Calculated properties

We ran r²SCAN on NaTlTiF6 (space group P312, trigonal) and found that its E_above_hull is 22 meV atom⁻¹, its cohesion energy is 4.67 eV per atom, its density ρ is 4.09 g/cm3 and its SOC-corrected formation energy is -3.188 eV per atom.